Calculated properties

| compound | symmetry | case | theory | remark | result |
|---|---|---|---|---|---|
| hexagonal LiTaTe2 | P63/mmc | - | LAK | - | cell volume per atom 23.7 Å³ per atom |
| monoclinic S3SnSr | C2/m | - | SevenNet-l3i5 (machine-learned potential) | - | lowest Γ-point phonon frequency excluding acoustic modes (imaginary reported as negative) -54.72 cm^-1 |
| tetragonal NTaTi | P4/nmm | - | r2SCAN+rVV10+SOC | - | cell volume per atom 12.6 Å³ per atom |
| orthorhombic CdPd | Pmma | at the lattice parameters of PdAg | DFT (LDA) | - | mean density of states in a window of roughly ±0.4 eV centred on EF 0.284 states/eV per atom |
| monoclinic Ca2O7V2 | C2/m | - | PET-OMAD-S (machine-learned potential) | - | Debye temperature from elastic constants 421.3 K |
| rhombohedral HfPtSe6Sn | R3 | P = 4.5 GPa | r2SCAN+D3(BJ) | - | length of lattice vector a 6.372 Å; c 17.14 Å; theoretical density 7.986 g/cm3; mean NN distance 2.548 Å; shortest Hf–neighbor distance in the first coordination shell 2.650 Å; distance from hafnium to the furthest atom in its first coordination sphere 2.665 Å |
| hexagonal GaHf2N | P63/mmc | under uniaxial strain of +1.5% in the [1-100] direction | WC | doubtful | mean density of states in a window of roughly ±0.2 eV centred on EF 0.303 states/eV per atom |
| orthorhombic In2S | Cmcm | - | DFT (r2SCAN) | - | mean density of states in a window of roughly ±0.2 eV centred on EF 0.192 states/eV per atom |